Calculated properties

Compound  Space group  Functional  K_0 [GPa]  experimental value
Sr3W2O9  C2/c  r²SCAN  107  -
Hg2VO3  C2/m  r²SCAN  38  -
Pd3ZnIn4  Im-3m  r2SCAN+rVV10  115  -
Sc3Rh4In  Im-3m  r²SCAN  158  -
BaCaHg4  P6/mmm  r²SCAN  39  -
Mo2Tc  I4/mmm  r²SCAN  287  -
Zr5AlSi2N  C2/c  r²SCAN  146  -
MoSi2 (molybdenum disilicide)  Pnma  r²SCAN  204  MoSi2 (tetragonal, I4/mmm): bulk modulus = 191.8 GPa (sample density 5.991 g/cm3, about 96% dense)
TaW2GeSi5  I4mm  r²SCAN  212  -
Ba4Bi2Cd2O10(O2)  P1  r2SCAN+rVV10  98  -
Rh3Sn2Ge  P-6  r²SCAN  153  -
marcasite-type ruthenium ditelluride  Pnnm  r²SCAN  115  -
Y5NbMo2O16  P2/c  PBEsol  123  -
SrZnAl3  I4mm  r²SCAN  62  -
TiTaMo  C2/m  r²SCAN  190  -
Zn4BeO5  P21  r²SCAN  162  -